DFT results

We ran HSE06 on hcp Ru [P63/mmc] (+1.5% uniaxial strain along [11-20]) (remark: without LO-TO splitting) and found that its highest optical phonon frequency at Γ is 260 cm-1.